Calculated properties

Within RPBE, the (111) surface of TiPt7 (space group Fm-3m) (slab: large) is found to have a ΔE_H (RPBE) of -0.41 eV, a ΔE_ads(OH) at the RPBE level of -0.81 eV and a ΔE_H* − ΔE_OH* from RPBE of 0.40 eV. a monoclinic BiGe3Te6(1 0 0) slab (space group P21/m) was studied in r2SCAN+rVV10 (remark: perhaps lowered by a distortion), where its surface energy σ equals 0.28 J/m2. a tetragonal Fe3Co4Si(1 1 4) slab (space group I4/mmm) was studied in RPBE (remark: on (114), next to Co and Fe), where its RPBE dissociative adsorption energy of H2O (adjacent fragments) equals -0.63 eV. Within r²SCAN, Pt31ZrS32 (space group Imm2) is found to have a B0 of 136 GPa. Within r²SCAN, a hexagonal Hf5Ge3B(11-20) slab (space group P63/mcm) is found to have a work function Φ of 4.36 eV. Within r²SCAN, an alpha-Fe6Ga5(2 0 -1) slab is found to have a surface energy σ of 1.69 J/m2. Within r2SCAN+rVV10, hexagonal FeInO3 (space group P63/mmc) is found to have a ΔEf of -1.81 eV atom⁻¹. monoclinic Pd7Au5 (space group C2/m) was studied in OFR2, where its ΔEf equals -0.05 eV atom⁻¹. The (211) surface of Hf2In (space group I4/mcm) was studied in r2SCAN+rVV10, where its surface energy σ equals 1.78 J/m2. monoclinic Nb15IrC8 (space group Cm) was studied in r²SCAN, where its shear modulus equals 117 GPa and its elastic modulus (E) equals 300 GPa. Within r²SCAN, a rhombohedral Sc6VO12(31-42) slab (space group R-3) is found to have a surface energy σ of 0.84 J/m2. A neutral missing O atom (v_{O}) in monoclinic BiScO4 (space group P2/c) was studied in r²SCAN, where its vacancy-induced change in total magnetic moment equals 0.00 μB. Within r²SCAN, orthorhombic CdSnN2 is found to have a ΔEf of 0.11 eV atom⁻¹. Within r²SCAN, monoclinic In(TeO3)F (space group P21/m) is found to have a ΔEf of -1.66 eV atom⁻¹. Within r²SCAN, Ca3Mg7Pt4 (space group C2/m) is found to have a B0 of 64 GPa. tetragonal MgCdSe2 (space group P-4m2) was studied in r2SCAN+rVV10, without spin-orbit coupling, averaged at 300 K, over all directions, where its ⟨mh*⟩ equals 0.99 m₀. Within PBEsol, orthorhombic Ti3MoIr (space group Cmcm) is found to have a B0 of 186 GPa. Within r²SCAN, tetragonal Hf3Pd12Cd (space group P4/mmm) is found to have a mean atomic volume of 15.8 Å³/atom. The (100) surface of Zn2VN3 (space group Cmc21) was studied in r²SCAN, where its ionization potential equals 5.43 eV. a rhombohedral PbMgF6(01-12) slab (space group R-3) was studied in r2SCAN+rVV10, where its surface energy σ equals 0.55 J/m2. Within r²SCAN, orthorhombic ZrTa3C4 (space group Cmmm) is found to have a mean atomic volume of 11.5 Å³/atom. Within r2SCAN+rVV10, L21 ScPt2In is found to have a mean atomic volume of 17.3 Å³/atom. a L12 DyAl3(1 1 1) slab was studied in r²SCAN, where its surface energy σ equals 1.35 J/m2. Within r²SCAN, hexagonal Sc3S4 (space group P63/m) is found to have a crystal density of 2.66 g/cm^3, an energy above the lowest-energy combination of other phases of 85 meV/atom, a cohesive energy of 5.55 eV atom⁻¹ and a N(EF) of 0.70 per eV per atom. Within r²SCAN, a tetragonal LiPd2Ag3(1 1 0) slab (space group P4/mmm) is found to have a surface energy σ of 1.13 J/m2. Within r2SCAN+U, at the ground state's structure, monoclinic Gd2Si2O7 (space group P21/c) is found to have a Ce(III) 5d level depth below EC (est.) of 0.83 eV. rhombohedral CuFeO3 (space group R-3) was studied in r2SCAN+U+rVV10, where its crystal density equals 5.73 g/cm^3 and its energy above the lowest-energy combination of other phases equals 75 meV/atom. Interstitial H in LiMg5Ga3 (space group P63/mcm) was studied in r²SCAN, where its H–host binding energy for a single guest atom equals -0.10 eV, its V(host + one H atom) − V(host) equals 16.2 Å³ and its change in total magnetic moment of the cell on adding one H atom equals 0.00 μB. an orthorhombic Mn2FeGe3(0 0 1) slab (space group Cmmm) was studied in RPBE, where its ΔE_H (RPBE) equals -0.75 eV, its ΔE_N (RPBE) equals -0.57 eV and its RPBE adsorption energy of H relative to that of N equals -0.188 eV. Within r2SCAN+rVV10, a triclinic Ag2HgGeSeS3(0 0 1) slab (space group P1) (remark: may be polar) is found to have a surface energy σ of 0.50 J/m2. hexagonal Mn3Sn2Ge (space group P6/mmm) was studied in r²SCAN, where its B0 equals 95 GPa. Within r²SCAN, tetragonal VAl8 (space group I4/mmm) is found to have a shear modulus of 32 GPa and an elastic modulus (E) of 87 GPa.